First-principles data

- H_fcc/Ru(0001) at θ_H = 1, C atom (in C6H19N2Si, which has no bond to the surface; bonded to 3 H and N; C-N 1.49 Å; one of 3 alike) of reacted SiMe2(NMe2)2 (turned into C6H19N2Si (with H from the slab, with no bond to the surface)), coverage = 0.99/nm2: PBEsol ΔSCF on r2SCAN+rVV10 geometries (remark: its lab check passed, but had no case like this; other products may be lower; the hole is probably overscreened in this small cell; a charge-transfer final state, so the main line may lie higher) C 1s core-electron binding energy (CEBE) from E<sub>F</sub> on a scale anchored to one measured line 287.06 eV
- bare TiSi<sub>2</sub> (001) substrate (C54 phase), C atom (in C4F3; bonded to 2 C, and to Si and Ti of the surface) of reacted hexafluorobutadiene (split into C4F3 (on Si and Ti) and 3 × F (on Ti)), coverage = 0.64/nm2: PBEsol ΔSCF on r2SCAN+rVV10 geometries (remark: its lab check passed, but had no case like this; the thin slab distorts; the surface is metastable, as it has a lower form; other products may be lower) C 1s core-electron binding energy (CEBE) from E<sub>F</sub> on a scale anchored to one measured line 283.78 eV
- Al<sub>2</sub>O<sub>3</sub> (amorphous, 7.2 surface OH per nm²), C atom (in CH3; bonded to 3 H, and to Al of the surface) of reacted InMe3 (split into C2H6In (on O) and CH3 (on Al)), coverage = 0.90/nm2: HSE06 ΔSCF on r2SCAN+rVV10 geometries (remark: its lab check passed, but had no case like this; one small patch, and a learned potential made the glass; the surface is metastable, as it has a lower form; other products may be lower) BE(C 1s) relative to E<sub>vac</sub> of the surface prior to adsorption (single-line experimental calibration) 287.91 eV
- SiO<sub>2</sub> (amorphous, 4.1 surface OH per nm²), C atom (in C2F3O2; bonded to 3 F and C) of the adsorbed product of the step OH* + CF3COOH → O2CCF3* + H2O, coverage = 0.69/nm2: HSE06 ΔSCF on r2SCAN+rVV10 geometries (remark: its lab check passed, but had no case like this; one small patch, and a learned potential made the glass; the surface is metastable, as it has a lower form; the product may have lower forms) BE(C 1s) relative to E<sub>vac</sub> of the surface prior to adsorption (single-line experimental calibration) 298.75 eV
- gaseous bis(1-dimethylamino-2-methyl-2-propoxo)germanium (Ge(dmamp)2), C atom (bonded to O and 3 C; C-O 1.41 Å, C-C 1.53 to 1.54 Å), gas phase, single molecule: HSE06 ΔSCF on r2SCAN+rVV10 geometries vacuum-referenced C 1s core-level binding energy calibrated against one experimental peak 291.38 eV, XPS chemical shift of C 1s vs. C bonded to 4 H in CH<sub>4</sub>(g) 0.54 eV
- gaseous trimethylsilane (SiHMe3), C atom (bonded to 3 H and Si; one of 3 alike), gas phase, single molecule: PBEsol ΔSCF on r2SCAN+rVV10 geometries vacuum-referenced C 1s core-level binding energy calibrated against one experimental peak 289.98 eV, XPS chemical shift of C 1s vs. C bonded to 4 H in CH<sub>4</sub>(g) -0.85 eV
- monoclinic HfO<sub>2</sub>(-111) hydroxylated to 2.3 bridged and 2.3 terminal OH groups/nm², C atom (bonded to 3 F and C; one of 2 alike) of intact adsorbed hexafluoroacetylacetone (enol), coverage = 0.76/nm2: r2SCAN ΔSCF on r2SCAN+rVV10 geometries (remark: its lab check passed, but had no case like this; at best metastable, as a reacted form is lower; a bond of the surface opens) BE(C 1s) relative to E<sub>vac</sub> of the surface prior to adsorption (single-line experimental calibration) 297.51 eV
- pristine NiAl (110) facet, C atom (bonded to O and Ni, and to Ni of the surface; one of 2 alike) of intact adsorbed Ni(CO)4, coverage = 1.08/nm2: RPBE ΔSCF on r2SCAN+rVV10 geometries (remark: its lab check passed, but had no case like this; partly dissociated, with a bond stretched by over 18%; at best metastable, as a reacted form is lower) C 1s core-electron binding energy (CEBE) from E<sub>F</sub> on a scale anchored to one measured line 285.95 eV